Calculated properties

With r²SCAN+SOC, we obtain for orthorhombic BiLi6O8Ta (Fmm2) (-1% uniaxial strain along [010]) (remark: doubtful) a hole mass (harmonic mean over directions) of 2.674 m_e. With r²SCAN+D3(BJ), we obtain for BiNS2F6 (Cmmm) (remark: doubtful) a hole mass (harmonic mean over directions) of 1.204 m_e. With GLLB-SC, we obtain for zircon-type hafnium(IV) silicate (-1% uniaxial strain along [001]) a hole mass (harmonic mean over directions) of 2.560 m_e. With GGA-PBEsol, we obtain for tetragonal Cu6NbTe8V (P-4m2) a hole mass (harmonic mean over directions) of 0.379 m_e.